Simulation summary

[HSE06] MoSiO₅ (space group C2/c): formation energy per atom = -2.1 eV/atom
[r2SCAN+rVV10] HgC₂NH₈Br₃ (space group P2₁/m): formation energy per atom = -0.4 eV/atom
[r²SCAN] Ni₉Co₃P₄ (space group P1): formation energy per atom = -0.4 eV/atom
[r2SCAN+rVV10] HfBa₂O₄ (space group I4/mmm), treated as non-magnetic: formation energy per atom = -3.5 eV/atom
[r²SCAN] parakeldyshite (Na2ZrSi2O7) (space group P-1): formation energy per atom = -3.0 eV/atom [measured: formation enthalpy -865.93 kcal/mol (298 K)]
[r²SCAN] Sc3SiTe2 (space group I4/mmm): formation energy per atom = -1.1 eV/atom
[r²SCAN] warwickite MgGaO₄B: formation energy per atom = -2.6 eV/atom
[r²SCAN] Ag2BeSiSe4 (space group I-4): formation energy per atom = -0.5 eV/atom
[r2SCAN+rVV10] Cs2HfO3 (space group Cmcm): formation energy per atom = -2.8 eV/atom
[r2SCAN+rVV10] TaHfB₂ (space group Amm2): formation energy per atom = -0.9 eV/atom
[r2SCANh] Cd₂HgO₃ (space group R3̄m): formation energy per atom = -1.0 eV/atom
[HSE06] CuLuS₂ (space group P3m1): formation energy per atom = -1.5 eV/atom
[r²SCAN] Ti5Sb (space group Cmmm): formation energy per atom = -0.3 eV/atom
[r²SCAN] AuPd₂ (space group I4/mmm): formation energy per atom = -0.1 eV/atom
[r²SCAN] ZnSe2 (space group P-421m): formation energy per atom = -0.5 eV/atom
[r²SCAN] Pt₄Y₃La₂ (space group P2₁/c): formation energy per atom = -1.2 eV/atom